First-principles data

Task: estimate the transition-state theory on rev-vdW-DF2//r2SCAN+rVV10 result for the reaction O-[C5H10F3Si]* + MoO2Cl2 → O-MoOCl2(O[C5H10F3Si])* at a full inhibitor layer of (dimethylamino)dimethyl(3,3,3-trifluoropropyl)silane (bound by SiMe2(C2H4CF3)(NMe2) + H* → SiC5H10F3* + C2H7N; 2.1 per nm²) on non-crystalline SiO2 with 4.1 surface OH groups per square nanometer (1.45 nm² cell, gas at 10 Pa) (remark: not checked against measurements; an unconfirmed saddle; one patch of a glass that a learned potential made; the product can fall back, so it assumes a further step that takes 1 s; the slab has a lower form; with estimated vibrations).
Answer: log10 of the site-normalised net rate (s⁻¹) at 250 °C, parallel reactions not considered -16.3, log10 of the site-normalised net rate (s⁻¹) at 400 °C, parallel reactions not considered -13.5 and log10 of the site-normalised net rate (s⁻¹) at 550 °C, parallel reactions not considered -13.5

Task: estimate the optB88-vdW//r2SCAN+rVV10 result for the reaction [C4H9S]* + Hf(MeCp)2Me(OMe) → Me* + [C4H9S]Hf(MeCp)2(OMe) (Hf(MeCp)2Me(OMe) = methoxo(methyl)bis(methylcyclopentadienyl)hafnium) at a full inhibitor layer of butanethiol (bound by BuSH → C4H9S* + ½ H2; 6.1 per nm²), less one molecule per cell, on clean tungsten (110) surface (1.48 nm² cell) (remark: not checked against measurements; from a constrained structure, not a true saddle; the reference layer relaxed to a lower form).
Answer: apparent activation energy relative to the separated reactants 4.60 eV and surface reaction barrier starting from the adsorbed state 5.56 eV

Q: What does optB88-vdW//r2SCAN+rVV10 give for the reaction Ru(EtCp)2 → C14H17Ru* + H* (by C-H scission; Ru(EtCp)2 = bis(ethylcyclopentadienyl)ruthenium) on clean copper (110) surface (1.08 nm² cell) (remark: not checked against measurements)?
A: The final-state energy with products adsorbed, relative to reactants at infinite separation is -1.00 eV.

Task: estimate the transition-state theory on rev-vdW-DF2//r2SCAN+rVV10 result for the reaction [C6H6N]* + ZrCl4 → Cl* + [C6H6N]ZrCl3 at a full inhibitor layer of aniline (bound by aniline + OH* → C6H6N* + H2O; 4.2 per nm²), less one molecule per cell, on non-crystalline HfO2 with 6.7 surface OH groups per square nanometer (1.19 nm² cell, gas at 10 Pa) (remark: not checked against measurements; from a constrained structure, not a true saddle; in the adsorbed product the ligand only bridges to the surface; one patch of a glass that a learned potential made; the constraint may raise the top; the products lie above the transition state; with estimated vibrations).
Answer: log10 of the site-normalised net rate (s⁻¹) at 150 °C, parallel reactions not considered -1.3, log10 of the site-normalised net rate (s⁻¹) at 250 °C, parallel reactions not considered -0.1 and log10 of the site-normalised net rate (s⁻¹) at 350 °C, parallel reactions not considered -0.3

Task: estimate the transition-state theory on optB88-vdW//r2SCAN+rVV10 result for the reaction N-H* + MoOCl4 → N-MoOCl3* + HCl on TiN(111), with a full layer of NH in the places of the next N (0.93 nm² cell, gas at 10 Pa) (remark: not checked against measurements; the path was followed in a higher electronic state).
Answer: Arrhenius desorption energy E_des of the gaseous product, T = 250 °C 0.39 eV and log10 k_des (k_des in s⁻¹) for the gaseous product at 250 °C 11.0

Task: estimate the transition-state theory on r2SCAN+rVV10 result for the reaction CCTBA → C12H9Co2O6* + H* (by C-H scission; CCTBA = dicobalt hexacarbonyl tert-butylacetylene) at a full inhibitor layer of aniline (bound by aniline → C6H6N* + ½ H2; 1.9 per nm²), less one molecule per cell, on clean ruthenium (0001) surface (1.57 nm² cell, gas at 10 Pa) (remark: not checked against measurements; with estimated vibrations).
Answer: Arrhenius activation energy for reaction from the adsorbed state (250 °C) 0.15 eV, log10 of the prefactor of the reaction from the adsorbed state in s⁻¹ at 250 °C 13.1, log10 of the rate constant from the adsorbed state in s⁻¹ at 250 °C 11.7, log10(k_−1/s⁻¹) for the reverse step at 250 °C 6.1 and log10 of the reactive sticking coefficient at 250 °C 0.0

Q: What does r2SCAN+rVV10 give for the reaction O-H* + Hf(MeCp)2Me(OMe) → O-Hf(MeCp)2Me* + MeOH (Hf(MeCp)2Me(OMe) = methoxo(methyl)bis(methylcyclopentadienyl)hafnium) on Si(100)-(2×1), with one OH and one H on each dimer, and every OH on the same side of the row (1.18 nm² cell)?
A: The H–O separation at the saddle point for the bond that forms is 1.26 Å, the Hf–O separation at the saddle point for the bond that forms is 2.28 Å, the O–H separation at the saddle point for the bond that breaks is 1.13 Å, the Hf–O separation at the saddle point for the bond that breaks is 2.32 Å, the minimum possible magnitude of the transition state's imaginary frequency is 270 cm⁻¹ and the zero-point correction to the activation energy measured from the separated reactants is 0.02 eV.

Q: What does transition-state theory on r2SCAN+rVV10 give for the reaction [C4H9S]* + Si(NCO)4 → NCO* + [C4H9S]Si(NCO)3 at a full inhibitor layer of butanethiol (bound by BuSH → C4H9S* + ½ H2; 5.9 per nm²) on bare Mo(110) (1.54 nm² cell, gas at 10 Pa) (remark: not checked against measurements; with estimated vibrations)?
A: The Arrhenius desorption energy E_des of the gaseous product, T = 250 °C is 1.58 eV, the log10 of the pre-exponential factor for product desorption in s⁻¹ at 250 °C is 24.7 and the log10 k_des (k_des in s⁻¹) for the gaseous product at 250 °C is 9.4.

Q: What does transition-state theory on r2SCAN+rVV10 give for the reaction [C6H6N]* + Hf(NMe2)4 → NMe2* + [C6H6N]Hf(NMe2)3 (Hf(NMe2)4 = tetrakis(dimethylamido)hafnium) at a full inhibitor layer of aniline (bound by aniline + OH* → C6H6N* + H2O; 4.9 per nm²), less one molecule per cell, on hydroxylated w-ZnO(0001) with 5.6 bridging OH nm⁻² (1.44 nm² cell, gas at 10 Pa) (remark: not checked against measurements; a higher saddle may lie on the way; a surface atom is drawn up, over an unknown barrier; in the adsorbed product the ligand only bridges to the surface; no saddle was found; other bonds change too; the polar slab has an unscreened field; the products lie above the transition state; with estimated vibrations)?
A: The log10 of the site-normalised net rate (s⁻¹) at 150 °C, parallel reactions not considered is -34.9, the log10 of the site-normalised net rate (s⁻¹) at 250 °C, parallel reactions not considered is -27.7 and the log10 of the site-normalised net rate (s⁻¹) at 350 °C, parallel reactions not considered is -22.9.

Q: What does transition-state theory on rev-vdW-DF2//r2SCAN+rVV10 give for the reaction O-H* + Ru(tmm)(CO)3 → O-Ru(CO)3(tmm·H)* (Ru(tmm)(CO)3 = tricarbonyl(trimethylenemethane)ruthenium) at a full inhibitor layer of pyridine (bound by pyridine → C5H4N* + H*; 2.0 per nm²) on amorphous MoO3 with 4.1 OH per nm² (a model of molybdenum's native oxide) (1.46 nm² cell, gas at 10 Pa) (remark: not checked against measurements; a structure isn't fully relaxed; from a constrained structure, not a true saddle; one patch of a glass that a learned potential made; with estimated vibrations)?
A: The Arrhenius activation energy for reaction from the adsorbed state (250 °C) is 0.82 eV, the log10 of the rate constant from the adsorbed state in s⁻¹ at 250 °C is 5.2 and the log10 of the forward turnover frequency in s⁻¹ at 250 °C, neglecting the reverse reaction is -2.1.

Task: estimate the transition-state theory on r2SCAN+rVV10 result for the reaction O-H* + Mo(NtBu)2(NMe2)2 → O-Mo(NtBu)2(NMe2)* + HNMe2 (Mo(NtBu)2(NMe2)2 = bis(tert-butylimido)bis(dimethylamido)molybdenum) on wz-CoO(0001) with 5.7 bridging OH nm⁻², as a model of the native oxide on cobalt (1.40 nm² cell, gas at 10 Pa) (remark: this method missed its lab check on sticking probabilities).
Answer: Arrhenius activation energy for reaction from the adsorbed state (250 °C) 0.26 eV, log10 of the prefactor of the reaction from the adsorbed state in s⁻¹ at 250 °C 12.9, log10 of the rate constant from the adsorbed state in s⁻¹ at 250 °C 10.5, log10(k_−1/s⁻¹) for the reverse step at 250 °C 5.1 and log10 of the reactive sticking coefficient at 250 °C 0.0

Task: estimate the optB88-vdW//r2SCAN+rVV10 result for the reaction O-H* + MoO2Cl2 → O-MoO2Cl* + HCl at a full inhibitor layer of (dimethylamino)dimethyl(octyl)silane (bound by SiMe2(nOct)(NMe2) + H* → SiC10H23* + C2H7N; 2.7 per nm²), less one molecule per cell, on non-crystalline Al2O3 with 7.2 surface OH groups per square nanometer (1.11 nm² cell) (remark: not checked against measurements; one patch of a glass that a learned potential made; the slab has a lower form; the top may be a constrained point on the way into the layer).
Answer: apparent activation energy relative to the separated reactants -0.42 eV